Relaxed structures from a DFT study of CH2C(O)O adsorbed on Ir(100)

They can include metastable forms and reference structures, such as a clean host or a free molecule. Learned potentials proposed many of the starting structures, and made any amorphous part.

A slab (C2H2Ir80O2), relaxed in rev-vdW-DF2 with the first 48 atoms held:
86
Lattice="10.9144 0 0 0 10.9144 0 0 0 25" pbc="T T F"
Ir 0 0 6
Ir 2.729 0 6
Ir 5.457 0 6
Ir 8.186 0 6
Ir 0 2.729 6
Ir 2.729 2.729 6
Ir 5.457 2.729 6
Ir 8.186 2.729 6
Ir 0 5.457 6
Ir 2.729 5.457 6
Ir 5.457 5.457 6
Ir 8.186 5.457 6
Ir 0 8.186 6
Ir 2.729 8.186 6
Ir 5.457 8.186 6
Ir 8.186 8.186 6
Ir 1.364 1.364 7.929
Ir 4.093 1.364 7.929
Ir 6.822 1.364 7.929
Ir 9.55 1.364 7.929
Ir 1.364 4.093 7.929
Ir 4.093 4.093 7.929
Ir 6.822 4.093 7.929
Ir 9.55 4.093 7.929
Ir 1.364 6.822 7.929
Ir 4.093 6.822 7.929
Ir 6.822 6.822 7.929
Ir 9.55 6.822 7.929
Ir 1.364 9.55 7.929
Ir 4.093 9.55 7.929
Ir 6.822 9.55 7.929
Ir 9.55 9.55 7.929
Ir 0 0 9.859
Ir 2.729 0 9.859
Ir 5.457 0 9.859
Ir 8.186 0 9.859
Ir 0 2.729 9.859
Ir 2.729 2.729 9.859
Ir 5.457 2.729 9.859
Ir 8.186 2.729 9.859
Ir 0 5.457 9.859
Ir 2.729 5.457 9.859
Ir 5.457 5.457 9.859
Ir 8.186 5.457 9.859
Ir 0 8.186 9.859
Ir 2.729 8.186 9.859
Ir 5.457 8.186 9.859
Ir 8.186 8.186 9.859
Ir 1.357 1.365 11.806
Ir 4.094 1.365 11.803
Ir 6.827 1.364 11.805
Ir 9.547 1.364 11.814
Ir 1.375 4.103 11.825
Ir 4.088 4.107 11.833
Ir 6.81 4.103 11.825
Ir 9.549 4.085 11.803
Ir 6.824 6.821 11.818
Ir 9.558 6.823 11.804
Ir 1.368 9.544 11.819
Ir 4.094 9.542 11.825
Ir 6.81 9.539 11.829
Ir 9.547 9.556 11.808
Ir 1.386 6.82 11.852
Ir 4.094 6.822 11.852
Ir 2.725 0.023 13.628
Ir 5.459 0.024 13.636
Ir 8.188 0.004 13.638
Ir 10.91 0.003 13.635
Ir 2.726 2.697 13.632
Ir 5.46 2.709 13.636
Ir 8.189 2.724 13.637
Ir 10.91 2.724 13.636
Ir 8.207 5.455 13.631
Ir 10.885 5.452 13.634
Ir 8.204 8.187 13.633
Ir 10.895 8.19 13.635
Ir 2.678 5.391 13.715
Ir 5.515 5.39 13.69
Ir 2.697 8.254 13.719
Ir 5.495 8.255 13.691
O 5.046 6.822 15.285
C 3.738 6.82 15.614
O 3.133 5.686 15.729
C 3.056 8.08 15.832
H 3.687 8.904 16.177
H 2.105 7.98 16.362

A slab (C2H2Ir80O2), relaxed in rev-vdW-DF2 with the first 48 atoms held:
86
Lattice="10.9144 0 0 0 10.9144 0 0 0 25" pbc="T T F"
Ir 0 0 6
Ir 2.729 0 6
Ir 5.457 0 6
Ir 8.186 0 6
Ir 0 2.729 6
Ir 2.729 2.729 6
Ir 5.457 2.729 6
Ir 8.186 2.729 6
Ir 0 5.457 6
Ir 2.729 5.457 6
Ir 5.457 5.457 6
Ir 8.186 5.457 6
Ir 0 8.186 6
Ir 2.729 8.186 6
Ir 5.457 8.186 6
Ir 8.186 8.186 6
Ir 1.364 1.364 7.929
Ir 4.093 1.364 7.929
Ir 6.822 1.364 7.929
Ir 9.55 1.364 7.929
Ir 1.364 4.093 7.929
Ir 4.093 4.093 7.929
Ir 6.822 4.093 7.929
Ir 9.55 4.093 7.929
Ir 1.364 6.822 7.929
Ir 4.093 6.822 7.929
Ir 6.822 6.822 7.929
Ir 9.55 6.822 7.929
Ir 1.364 9.55 7.929
Ir 4.093 9.55 7.929
Ir 6.822 9.55 7.929
Ir 9.55 9.55 7.929
Ir 0 0 9.859
Ir 2.729 0 9.859
Ir 5.457 0 9.859
Ir 8.186 0 9.859
Ir 0 2.729 9.859
Ir 2.729 2.729 9.859
Ir 5.457 2.729 9.859
Ir 8.186 2.729 9.859
Ir 0 5.457 9.859
Ir 2.729 5.457 9.859
Ir 5.457 5.457 9.859
Ir 8.186 5.457 9.859
Ir 0 8.186 9.859
Ir 2.729 8.186 9.859
Ir 5.457 8.186 9.859
Ir 8.186 8.186 9.859
Ir 1.372 1.366 11.803
Ir 4.092 1.365 11.814
Ir 6.81 1.363 11.802
Ir 9.548 1.364 11.806
Ir 1.36 4.1 11.823
Ir 4.09 4.094 11.818
Ir 6.828 4.103 11.822
Ir 9.554 4.088 11.82
Ir 1.345 6.825 11.839
Ir 4.09 6.816 11.812
Ir 6.838 6.824 11.836
Ir 9.55 6.825 11.83
Ir 1.354 9.541 11.825
Ir 6.833 9.534 11.832
Ir 4.094 9.553 11.809
Ir 9.548 9.556 11.824
Ir 0.004 0.025 13.628
Ir 2.731 0.005 13.636
Ir 5.455 0.004 13.637
Ir 8.182 0.018 13.63
Ir 0.001 2.711 13.63
Ir 2.727 2.726 13.637
Ir 5.454 2.724 13.636
Ir 8.18 2.702 13.627
Ir 2.727 5.453 13.643
Ir 5.435 5.452 13.639
Ir 2.754 8.19 13.638
Ir 5.435 8.188 13.641
Ir 0.01 5.442 13.704
Ir 8.128 5.421 13.702
Ir 0.082 8.218 13.69
Ir 8.116 8.201 13.706
O 9.572 8.104 15.258
C 9.689 5.649 15.417
H 8.473 5.515 15.464
C 9.914 6.994 16.046
H 9.951 4.847 16.121
O 10.38 7.167 17.14
